First-principles data

- KCr(PO4)F in Pna21: r²SCAN+U elastic constant C11 170 GPa, elastic constant C12 33.0 GPa, elastic constant C13 45.2 GPa, elastic constant C22 177 GPa, elastic constant C23 51.9 GPa, elastic constant C33 177 GPa